B4As3Sb [Cm], -1% biaxial strain in the (001) plane by LDA => energy relative to the unstrained cell 2.939 meV/atom, mean in-plane stress, positive in tension -3.268 GPa
BiSbSe2Te, 2D sheet, both in-plane lattice constants changed by -2% by r2SCAN => energy relative to the unstrained cell 6.843 meV/atom, mean in-plane stress, positive in tension -1.878 N/m
NbSe2, 2D sheet, uniaxial strain of +3% parallel to the shortest primitive vector, no Poisson relaxation by PET-OMAD-S (machine-learned potential) => energy relative to the unstrained cell 5.430 meV/atom, uniaxial stress, positive in tension 1.759 N/m
Mn2FeNi [P4/mmm, #123], -2.25% axial strain in the [110] direction by MEAM (force field) => energy relative to the unstrained cell 2.215 meV/atom, uniaxial stress, positive in tension -1.698 GPa
GaAlO3 [Cm, #8], [001] axis strained by +1.6%, remaining dimensions unchanged by PBEsol => energy relative to the unstrained cell 2.770 meV/atom, uniaxial stress, positive in tension 5.467 GPa
trigonal Te [P3121, #152], (0001) in-plane biaxial strain of +3.6%, no out-of-plane cell relaxation by PET-OMAD-S+D3(BJ) (machine-learned potential) (remark: doubtful) => energy relative to the unstrained cell 22.34 meV/atom, mean in-plane stress, positive in tension 2.613 GPa
MgHg3Zn2S6 [P3m1, #156], -2.25% axial strain in the [0001] direction by MACE-MPA-0+D3(BJ) (machine-learned potential) => energy relative to the unstrained cell 2.742 meV/atom, uniaxial stress, positive in tension -1.678 GPa
ordered Sb2S1.5Se1.5 [Pmc21, #26], +1.2% axial strain in the [001] direction by MACE-MPA-0+D3(BJ) (machine-learned potential) => energy relative to the unstrained cell 0.352 meV/atom, uniaxial stress, positive in tension 0.355 GPa
cubic SrSnO3, +1% axial strain in the [001] direction by PET-MAD-S 1.6+D3(BJ) (machine-learned potential) => energy relative to the unstrained cell 1.203 meV/atom, uniaxial stress, positive in tension 2.858 GPa
wurtzite Si0.5Ge0.5 [P63mc, #186], +2.4% axial strain in the [11-20] direction by GFN1-xTB (tight binding) => energy relative to the unstrained cell 4.262 meV/atom, uniaxial stress, positive in tension 2.416 GPa
ordered InSe0.5S0.5, 2D sheet, both in-plane lattice constants changed by -1.2% by PET-MAD-S 1.6 (machine-learned potential) => energy relative to the unstrained cell 2.468 meV/atom, mean in-plane stress, positive in tension -1.006 N/m
LaY [P-6m2, #187], +2.4% biaxial strain parallel to (0001) by SCAN (remark: doubtful) => energy relative to the unstrained cell 6.362 meV/atom
rutile-type IrO2, -1% axial strain in the [001] direction by MACE-MPA-0 (machine-learned potential) => energy relative to the unstrained cell 1.184 meV/atom, uniaxial stress, positive in tension -3.387 GPa
LaYAl2O6 [I-42m, #121], +0.8% biaxial strain parallel to (001) by PBEsol => energy relative to the unstrained cell 1.277 meV/atom, mean in-plane stress, positive in tension 2.712 GPa
InGa3P4 [R3m], +2.4% uniaxial strain along [1-100] by PET-OMat-S (machine-learned potential) => energy relative to the unstrained cell 4.263 meV/atom, uniaxial stress, positive in tension 2.553 GPa
ordered Cd0.5Hg0.5S0.75Se0.25 [P3m1, #156], -2% biaxial strain parallel to (10-10) by Stillinger-Weber (force field) => energy relative to the unstrained cell 7.375 meV/atom, mean in-plane stress, positive in tension -2.339 GPa
ordered Cd0.5Zn0.5S0.125Te0.875 [Cm, #8], -2% biaxial strain parallel to (100) by Stillinger-Weber (force field) => energy relative to the unstrained cell 6.334 meV/atom, mean in-plane stress, positive in tension -1.703 GPa
GeSiN2O [P21, #4], +1% biaxial strain parallel to (100) by PBE => energy relative to the unstrained cell 1.731 meV/atom, mean in-plane stress, positive in tension 2.268 GPa
Cd6ZnS7 [Cm, #8], [100]–[010] shear strain: +3.38% by Stillinger-Weber (force field) => energy relative to the unstrained cell 3.592 meV/atom, shear stress 1.419 GPa
CsAuCuCl3 [Ama2, #40], +1.6% axial strain in the [100] direction by PBE => energy relative to the unstrained cell 0.321 meV/atom, uniaxial stress, positive in tension 0.197 GPa
Zr2MoN3 [P-3m1, #164], -1% biaxial strain parallel to (0001) by PET-OMAD-S (machine-learned potential) => energy relative to the unstrained cell 2.986 meV/atom, mean in-plane stress, positive in tension -3.978 GPa
C, sheet, +0.75% uniaxial strain in its plane, at right angles to a shortest lattice vector by SCC-DFTB+LJ (tight binding) => energy relative to the unstrained cell 1.802 meV/atom, uniaxial stress, positive in tension 2.891 N/m
Ta2O5 [Pmm2], +1% biaxial strain in the (001) plane by PBE => energy relative to the unstrained cell 2.579 meV/atom, mean in-plane stress, positive in tension 3.601 GPa
HfTi3Si4 [Pm], -1.2% biaxial strain in the (001) plane by PET-OMat-S (machine-learned potential) => energy relative to the unstrained cell 3.806 meV/atom, mean in-plane stress, positive in tension -3.284 GPa
Ti4VCN4 [R3m, #160], [0001] axis strained by +1%, remaining dimensions unchanged by GFN1-xTB (tight binding) => energy relative to the unstrained cell 1.323 meV/atom, uniaxial stress, positive in tension 3.554 GPa
Zn6S5Te [Cm], +2% uniaxial strain along [100], other dimensions held by Stillinger-Weber (force field) => energy relative to the unstrained cell 3.243 meV/atom, uniaxial stress, positive in tension 2.381 GPa
ZrO2 [P42/nmc, #137], -3.6% biaxial strain parallel to (001) by CHGNet 0.3.0 (machine-learned potential) => energy relative to the unstrained cell 41.18 meV/atom, mean in-plane stress, positive in tension -16.67 GPa
Mg3Ru2 [P4132], +1% biaxial strain in the (001) plane, other dimensions held by PET-OMAD-S (machine-learned potential) => energy relative to the unstrained cell 2.560 meV/atom, mean in-plane stress, positive in tension 2.483 GPa
AlN, [0001] axis strained by +2.4%, remaining dimensions unchanged by MEAM (force field) => energy relative to the unstrained cell 6.578 meV/atom, uniaxial stress, positive in tension 8.315 GPa
GeSi2N4 [Cc], -2% biaxial strain in the (001) plane by PBE => energy relative to the unstrained cell 13.40 meV/atom, mean in-plane stress, positive in tension -10.44 GPa
In2AlAs2Sb [Imm2, #44], +1.2% axial strain in the [001] direction by PBE => energy relative to the unstrained cell 0.641 meV/atom, uniaxial stress, positive in tension 0.581 GPa
CoWP [Pnma], +1.2% shear strain between [010] and [001] by PET-MAD-S 1.6 (machine-learned potential) => energy relative to the unstrained cell 0.496 meV/atom, shear stress 1.125 GPa